First-principles data

Formula  System  Theory  Remark  Result
Cu–Bi pair (neutral atoms, isolated)  lowest electronic state found, relative to the separate atoms  scalar-relativistic Hartree-Fock  not checked against measurements  interaction energy (0.8 Å apart) 522.6 eV; interaction energy (0.9 Å apart) 325.7 eV; interaction energy (1 Å apart) 206.6 eV
Sr–Ag pair (neutral atoms, isolated)  lowest electronic state found, relative to the separate atoms  scalar-relativistic ωB97M-V  not checked against measurements  interaction energy (1.3 Å apart) 54.86 eV; interaction energy (1.4 Å apart) 36.49 eV; interaction energy (1.5 Å apart) 24.48 eV; interaction energy (1.6 Å apart) 16.45 eV; interaction energy (1.8 Å apart) 7.436 eV; interaction energy (2 Å apart) 3.217 eV
P–K pair (neutral atoms, isolated)  lowest electronic state found, relative to the separate atoms  scalar-relativistic r2SCAN  not checked against measurements  interaction energy (0.15 Å apart) 10121.3 eV; interaction energy (0.2 Å apart) 5811.7 eV; interaction energy (0.25 Å apart) 3673.8 eV; interaction energy (0.3 Å apart) 2524.1 eV; interaction energy (0.35 Å apart) 1796.0 eV; interaction energy (0.4 Å apart) 1271.8 eV
Ne–Xe pair (neutral atoms, isolated)  lowest electronic state found, relative to the separate atoms  scalar-relativistic PBE0  the same calculation in r2SCAN missed its lab check on noble gases' repulsion below 80 eV  interaction energy (0.5 Å apart) 1049.2 eV; interaction energy (0.6 Å apart) 612.1 eV; interaction energy (0.7 Å apart) 382.8 eV; interaction energy (0.8 Å apart) 241.0 eV; interaction energy (0.9 Å apart) 150.6 eV; interaction energy (1 Å apart) 95.45 eV
an isolated pair of neutral S and Mn atoms  lowest electronic state found, relative to the separate atoms  scalar-relativistic LDA  not checked against measurements  interaction energy (1.8 Å apart) -4.196 eV
H–Ta pair (neutral atoms, isolated)  lowest electronic state found, relative to the separate atoms  scalar-relativistic LDA  not checked against measurements  interaction energy (0.3 Å apart) 492.6 eV; interaction energy (0.35 Å apart) 337.1 eV; interaction energy (0.4 Å apart) 239.0 eV
an isolated pair of neutral P and La atoms  lowest electronic state found, relative to the separate atoms  scalar-relativistic CCSD(T)  not checked against measurements  interaction energy (1.1 Å apart) 108.8 eV; interaction energy (1.2 Å apart) 73.75 eV; interaction energy (1.3 Å apart) 49.03 eV; interaction energy (1.4 Å apart) 31.67 eV; interaction energy (1.5 Å apart) 19.77 eV; interaction energy (1.8 Å apart) 2.654 eV
K–Kr pair (neutral atoms, isolated)  lowest electronic state found, relative to the separate atoms  scalar-relativistic r2SCAN  not checked against measurements  interaction energy (2 Å apart) 5.611 eV; interaction energy (2.2 Å apart) 2.887 eV; interaction energy (2.4 Å apart) 1.467 eV; interaction energy (2.6 Å apart) 0.743 eV; interaction energy (2.8 Å apart) 0.380 eV; interaction energy (3 Å apart) 0.201 eV